First-principles data

formula; space group; system; method; remark; result
Al5ScN6; #115; -; PBEsol; -; low-frequency dielectric constant 9.4
LaCuO3; Ama2; -; LDA; -; ΔEf -2.37 eV/atom
orthorhombic YLaO3; #62; pressurized to 3 GPa; r2SCAN; -; "frequency of the lowest Γ-point optical mode (negative values denote imaginary frequencies) 70.15 cm⁻¹; relative permittivity εr (electronic contribution, averaged over directions) 4.263; polarization-averaged long-wavelength refractive index 2.065"
Hf2TiSnC4; P3m1; -; r2SCAN; doubtful: two programs disagree under PBEsol; hole effective mass (harmonic mean over directions) 1.478 m0
Zn2PdLaCa; #5; -; SG4; -; V/N 21.8 Å³ per atom
InAu3Sc4; #166; -; HSE06; -; frequency of the lowest Γ-point optical mode (negative values denote imaginary frequencies) 19.72 cm⁻¹
HgPb3SeTe3; #38; -; LDA; -; ΔEf -0.29 eV/atom
Cu7Ru; #225; -; PET-OMat-S (machine-learned potential); -; V/N 12.2 Å³ per atom
Mg2LaBa; #123; -; HSE06; -; "electronic density of states near the Fermi level (within about 0.2 eV) 0.882 states/eV per atom; Fermi-surface average of vF 2.872 10⁵ m/s; isotropic shear modulus μ (Hill approximation) 14.79 GPa; E_Hill 36.81 GPa; stiffness matrix element C11 52.24 GPa; stiffness matrix element C12 1.69 GPa"
Hg2Zn3CdS5Se; #8; ε_biax = +3.6% in the (001) plane, all other strains zero; PET-MAD-S 1.6+D3(BJ) (machine-learned potential); without LO-TO splitting; maximum zone-center phonon frequency (no LO-TO splitting) 297 cm⁻¹
Pb2Ni2BaO7; #139; -; PBEsol; not the ground state; bulk elastic modulus 119 GPa
Ge3HfO8; #10; -; HSE12s; -; calculated band-gap energy 3.86 eV
BaCaAg2Te2F2; P4mm; -; r2SCAN-L; -; ΔEf -2.03 eV/atom
Ga5PAs3Sb; Imm2; -; PET-MAD-S 1.6+D3(BJ) (machine-learned potential); -; bulk elastic modulus 65 GPa
AlZnTi; #187; at the lattice parameters of TiZnGa; PBEsol; without LO-TO splitting; maximum zone-center phonon frequency (no LO-TO splitting) 379 cm⁻¹
HfRh; Cmcm; -; PBEsol; without LO-TO splitting; maximum zone-center phonon frequency (no LO-TO splitting) 200 cm⁻¹
PtSnS3Te; #6; -; vdW-DF2; -; V/N 25.9 Å³ per atom
PtCa2Se; #166; -; TASK; -; me* 0.25 m0
AlInPAs; #25; ε_biax = +3% in the (001) plane, all other strains zero; r2SCAN; -; "⟨dNN⟩ 2.506 Å; minimum first-shell distance around P 2.455 Å; maximum first-shell bond length around phosphorus 2.603 Å"
Zn5HgS4Te2; #146; [11-20]–[0001] shear strain: +1.5%; SCAN0; -; calculated min. direct gap 2.320 eV
Al5P3As2; #44; -; PET-MAD-S 1.6+D3(BJ) (machine-learned potential); without LO-TO splitting; maximum zone-center phonon frequency (no LO-TO splitting) 450 cm⁻¹
KLiMgTe2; Cm; -; TASK; -; calculated band-gap energy 3.97 eV
Sn2Ag3Au3; #187; at the lattice parameters of Ni3Ag3Sn2; PBEsol; -; calculated band-gap energy 0.00 eV
Ti2W2CN; Imm2; -; r2SCAN; -; V/N 12.3 Å³ per atom